Computed values

formula	space group	method	result
La₂NiPdSn₂	P-6m2	PBEsol	density of states N(E) averaged over approximately EF ± 0.2 eV 0.772 states/eV per atom; Hill shear modulus 30.02 GPa; isotropic Young's modulus in the Voigt–Reuss–Hill (VRH) scheme 79.46 GPa; elastic stiffness c11 149.6 GPa; elastic stiffness c12 90.86 GPa; elastic stiffness c13 61.87 GPa
MoN₅Zr₄	R-3m	WC	density of states N(E) averaged over approximately EF ± 0.2 eV 0.457 states/eV per atom